With rev-vdW-DF2, we obtain for HfHF* → HfF* + H* on Hf/N-terminated HfN(100) (remark: this method puts whole depositions too far uphill) a surface reaction energy ΔE, each adsorbate in its own cell of 0.99 eV.
With RPBE//rev-vdW-DF2, we obtain for the reaction Rh(EtCp)* + O* → Rh* + cyclo[C(CH2CH3)CH(O)CHCHCH]* on Rh(100) (remark: the saddle is only one stage's, and another may be higher; DFT didn't follow the whole path) an activation barrier from reactants adsorbed at infinite separation of 2.05 eV.
With r2SCAN on HSE06 geometries, we obtain for a defect pair of O-site C and Hf-site Ca in monoclinic hafnium(IV) oxide (charge -1, spin 1/2, on the O site with 3 Hf at a mean 2.08 Å, about C1 symmetry, nucleus: O with 3 Hf at 2.04 to 2.14 Å, 2.72 Å from the atom with the most spin) a N↑ − N↓ in the atom's Voronoi cell of 0.033 electrons.
With HSE06, we obtain for S on O's site next to Zr on Si's site in α-quartz SiO2 (P3221) (in its lowest form at each charge) (remark: the supercell may bias an open shell's anisotropy; not checked against measurements) a (+1/0) charge transition level above the VBM at -1.5% hydrostatic volume change of 2.178 eV, a (+1/0) charge transition level above the VBM at +1.5% hydrostatic volume change of 2.047 eV, a (+1/0) charge transition level above the VBM at -2% biaxial strain in the (001) plane of 2.266 eV, a (+1/0) charge transition level above the VBM at +2% biaxial strain in the (001) plane of 1.897 eV, a (+1/0) charge transition level above the VBM at -1% strain under uniaxial stress along [100], most favorable defect orientation of 2.170 eV and a (+1/0) charge transition level above the VBM at +1% strain under uniaxial stress along [100], most favorable defect orientation of 2.070 eV.
Calculations on a C atom (in C2H5S; bonded to 3 H and C) of reacted EtSH (split into C2H5S (on Zn) and H (on O)) on clean (10-10) surface of wurtzite ZnO (coverage = 0.75/nm2) with HSE06 ΔSCF on r2SCAN+rVV10 geometries (remark: not checked against measurements; other products may be lower) yield a C 1s CLS (reference: C bonded to 3 H and C in gas-phase C2H5SH) of -1.05 eV.
With rev-vdW-DF2, we obtain for an ordered monolayer of the phosphonic acid C6H6F9O3P (R-PO(OH)2 → RPO3H* + H*, R = 1H,1H,2H,2H-perfluorohexyl, H* on a surface anion) on bare GaN(10-10) (2.43 molecules per nm², 2 per cell) (remark: this kind of calculation missed its lab check; such changes were mostly too negative; protons moved, so the layer isn't quite the equation's product) a work function shift relative to the uncoated surface, from the vacuum potential step in the absence of band bending of 1.14 eV.
With RPBE, we obtain for the Σ7 (21-30)[0001] symmetric tilt grain boundary in hcp Ru (tensile loading along the GB normal, 0 K, lateral cell constrained, 54 sites, minimum in-plane width 4.3 Å, GBs 12 Å apart) (remark: not checked against measurements) an ideal tensile strength change with respect to the single crystal strained the same way in a minimal cell of -33.3 %.
Calculations on the Cu-B pair (Cu on Mo's site and interstitial B) in Mo (Im-3m) (108-site supercell) with RPBE on rescaled r2SCAN geometries (remark: not checked against measurements; the interaction reaches far, so further shells and periodic images may matter) yield a maximum binding energy among the configurations examined (attraction positive) of 0.858 eV.
With rev-vdW-DF2//r2SCAN+rVV10, we obtain for GaMe3 adsorbed on hydroxylated monoclinic ZrO2(-111), with 2.3 terminal OH, 2.3 bridging OH and 2.3 H2O per nm² (molecular adsorption, coverage 0.75 nm⁻²) (remark: not checked against measurements; a bond of the surface opens) an adsorption energy, defined as E(adsorbate/surface) − E(surface) − E(free adsorbate) of -0.82 eV.
Calculations on the reaction O-H* + Ga(iPr)3 → O-Ga(iPr)2* + C3H8 (first ligand exchange) on OH-terminated β-Ga2O3(010) with 5.8 terminal OH/nm² plus 5.8 bridging OH/nm² (slab model with a 1.37 nm² lateral cell) with HSE06-D3(BJ)//r2SCAN+rVV10 (remark: not checked against measurements) yield an E_ads before reaction (negative = bound) of -1.38 eV, a ΔE_rxn from the separated reactants to the separated products of -2.02 eV, an energy of the separated products relative to the separated reactants, at the best site found of -2.33 eV, an E_rxn with the gaseous product still adsorbed, relative to the separated reactants of -2.32 eV and an energy required to desorb the gaseous product of 0.29 eV.
Calculations on the reaction acac* → CH3CCHC(CH3)O* + O* on Al/Cu-terminated θ-CuAl2(101) (acac: acetylacetonate) with rev-vdW-DF2 yield a length of the breaking C-O bond in the transition state of 1.94 Å, a magnitude of the imaginary frequency at the transition state in the rigid-slab approximation of 270 cm-1, a q_ads(TS), net Bader charge of -2.64 e and an E_ZPE(TS) − E_ZPE(IS) of -0.08 eV.
Calculations on an O atom (of a hydroxyl; neighbours In at 2.17 Å (which has 6 O), In at 2.20 Å (6 O); H at 0.972 Å; 0.97 Å from the defect) at interstitial H (charge -1; as a hydroxyl; nearest metals In at 2.4 Å, In at 2.6 Å, Zn at 2.7 Å, Zn at 2.7 Å and In at 2.8 Å) in indium zinc oxide (amorphous, 2 In per 1 Zn) with r2SCAN (remark: not checked against measurements; a learned potential made the glass; it may ionize in a larger cell; metals trap two of the electrons, and in HSE06 such forms are almost never as stable as charge +1; without the cell's charged background, about 0.2 eV higher per unit of positive charge; with the core hole its sign may differ) yield an initial-state ΔBE(O 1s) vs. the O mean in the defect-free film of 0.76 eV and an O 1s binding energy shift without final-state effects, relative to the same atom in the absence of the defect of 0.92 eV.
Calculations on a C atom (bonded to H and 2 C; the 2nd highest in binding energy of 3 such; one of 2 alike) of gaseous phenol (molecule in isolation) with all-electron r2SCAN ΔSCF on r2SCAN+rVV10 geometries yield a C 1s XPS peak shift in binding energy, referenced to C with 4 bonded H neighbours in CH4 vapour of -0.74 eV.
With r2SCAN+rVV10, we obtain for wurtzite GaN with Be on 8.33% of the cation sites and Si on 8.33% of the cation sites (stress-free, one quasi-random Ga40Be4Si4N48 cell) an average bond distance of Be to its bonded neighbors of 1.802 Å.
Calculations on a single Co atom inserted into an amorphous SiCN:H network with 21 at.% H (charge q = 0, average of all cells) with r2SCAN (remark: the glass is a bond-switching model; the guest binds to a flaw of the glass in some cells) yield a Bader atomic charge of Co at the migration starting point of 0.24 e, a total magnetisation at the starting point of the migration path of 1 μB, a NN distance of Co (initial state, IS, of the migration path) of 1.88 Å and a strain energy of the glass in the initial state of migration of 0.15 eV.
Calculations on Au on Al's site in wurtzite AlN (P63mc) (net spin 2 μB at charge 0 and 1 μB at charge -1) with DD-r2SCAN (remark: from an extrapolated curve; such barriers missed their lab check, and real ones can be far lower) yield a classical hole trapping barrier from configuration-coordinate potential energy curves, defect charge -1 before capture of 1.95 eV.
With TASK on r2SCAN geometries, we obtain for β-Ga2O3 (C2/m) with V on 8.33% of the Ga sites (3.2×10²¹ cm⁻³) (periodic array of neutral dopants, site beside 6 O, at the undoped r2SCAN lattice, no spin-orbit coupling) (remark: not checked against measurements) a theoretical Ē(third-lowest majority-spin in-gap impurity band) − E_VBM of 3.50 eV, a theoretical bottom of the third-lowest majority-spin impurity band in the gap (above the valence band edge) of 3.45 eV, a theoretical top of the third-lowest majority-spin impurity band in the gap (above the valence band edge) of 3.52 eV, an electron filling of the third-lowest in-gap impurity band in the majority-spin channel of 0.0 %, a share on V of the third-lowest majority-spin impurity band in the gap of 89 % and a share on V's neighbors of the third-lowest majority-spin impurity band in the gap of 8 %.
With ωB97M-V/SMD//B3LYP-D4, we obtain for the aqueous cleavage of the Ge-H bond of Ge(SiH3)3-H (a cluster model of SiGe) by water (helped by NH3) (3 further explicit waters, etchant at 1 mol/L, direct path with no adduct) (remark: this method missed its lab check; ωB97M-V's barriers for Ge and SiGe are far above those from measured etch rates) an electronic part (gas phase) of the Gibbs activation barrier at 25 °C of 156.0 kJ mol⁻¹, an implicit solvation contribution to the free energy barrier at 25 °C of -52.9 kJ mol⁻¹, a contribution of the zero-point energy change to the free energy of activation at 25 °C of -7.5 kJ mol⁻¹, a ΔH_therm contribution to ΔG‡(25 °C) of 0.6 kJ mol⁻¹ and an entropic barrier −TΔS‡ at 25 °C of 51.6 kJ mol⁻¹.
With ωB97M-V/SMD//B3LYP-D4, we obtain for the aqueous cleavage of the Zn-O bond of Zn(OH)(H2O)2-OZn(OH)(H2O)2 (a cluster model of an oxide of In, Ga, Zn or Sn, such as IGZO or ITO) by two HF (microsolvated by 3 additional H2O, c(preassociated etchant) = 1 mol/L, entering ligand first adds to the metal center) (remark: this method missed its lab check; includes the metal's uptake of water; the metal may hold too few waters; forms with a further bridge, which can be much lower, were left out) a free energy of intermediate 3 with respect to the isolated reactants at 25 °C (bond not yet cleaved, metal bearing a new group other than water) of -45.1 kJ mol⁻¹ and a ΔG(separated reactants → product complex) at 25 °C of -68.3 kJ mol⁻¹.
Calculations on the reaction Cd* + CO(g) → Cd(CO)* at a top Cd atom (originally bonded to 7 F) on CdF2(111) surface (periodic surface cell, 1.50 nm² in area) with HSE06-D3(BJ)//r2SCAN+rVV10 (remark: not checked against measurements) yield a ΔE_uptake of the ligand of -0.36 eV.
With RPBE on r2SCAN+rVV10 geometries, we obtain for a shorted capacitor of polar (Pca21) Hf0.5Zr0.5O2 (001) on Ti-ended TiN(111) and under Ta-ended TaN(111) (8 cation planes thick, ordered alloy, rock-salt TiN and rock-salt TaN strained to fit the film, abrupt single-domain model, polarization counted from cubic fluorite, polarized toward the top interface) (remark: the same calculation in HSE06 missed its lab check) a Φ_n (P pointing away from the interface) of 0.88 eV, an n-type SBH (polarization into the interface) of 1.63 eV, an E_F − E_V at the interface that the polarisation points away from of 3.29 eV and a hole injection barrier at the electrode to which the polarization points of 2.54 eV.
Calculations on an O atom (neighbours Ga at 1.95 Å (which has 4 O), Ga at 1.98 Å (5 O), Ga at 2.01 Å (5 O), Ga at 2.27 Å (5 O); 3.87 Å from the defect) at an O vacancy (charge +2; the missing O was bonded to 1 In and 2 Ga; nearest metals Ga at 2.4 Å, Ga at 2.6 Å, In at 2.6 Å, In at 3.0 Å and Ga at 3.1 Å) in indium gallium oxide (amorphous, 1 In per 5 Ga) with LAK with a full core hole on r2SCAN geometries (remark: such values missed their lab check; a learned potential made the glass; includes a lasting rearrangement of the glass) yield an E_onset(with defect) − E_onset(without defect) for the same atom's O K-edge absorption of 0.44 eV and an E_centroid(with defect) − E_centroid(without defect) for the same atom's O K-edge absorption of -0.57 eV.
With HSE06-D3(BJ)//r2SCAN+rVV10, we obtain for the reaction O-Zr(NMe2)3* + H2O → O-Zr(NMe2)2(OH)* + HNMe2 (co-reactant's ligand exchange; following O-H* + Zr(NMe2)4 → O-Zr(NMe2)3* + HNMe2; the grafted Zr is bonded to one O and two OH of the surface) on hydroxylated hexagonal La2O3(0001), with 10.0 OH per nm² (1.20 nm² cell) (remark: not checked against measurements) an E_ads before reaction (negative = bound) of -0.89 eV, a ΔE_rxn from the separated reactants to the separated products of -0.62 eV, an E_rxn with the gaseous product still adsorbed, relative to the separated reactants of -0.72 eV and an energy required to desorb the gaseous product of 0.10 eV.
With ωB97X-D3(BJ), we obtain for the gas-phase ligand exchange Pt(CH3)2(cod) + AlI3 → Pt(CH3)(cod)I + Al(CH3)I2 (cod: 1,5-cyclooctadiene) a first reactant's reacting Pt–C bond length of 2.06 Å, a Pt–C Mayer bond order in the first reactant (reacting bond) of 0.93, an atomic charge of Pt in the first reactant from Hirshfeld population analysis of 0.36 e, an internuclear distance of the reacting Al–I bond in the second reactant of 2.43 Å, a Mayer bond order in reactant 2 of the Al–I bond involved in the reaction of 1.29 and a q(Al) (Hirshfeld, second reactant) of 0.35 e.